compound & space group & case & theory & distance from the Fe atom to its nearest neighbour, N (charge -1) [Å] & displacement of the Fe atom from the lattice site (charge -1) [Å] & distance from the Fe atom to its nearest neighbour, N (charge -2) [Å] & displacement of the Fe atom from the lattice site (charge -2) [Å] \\
\hline
ScAl$_7$N$_8$ (scandium aluminum nitride) & Cm & iron replacing aluminum (Fe$_\text{Al}$), an ordered alloy, on the 2a site with 4 N neighbours at a mean 1.91 Å & HSE06 & 2.02 & 0.04 & 1.99 & 0.31 \\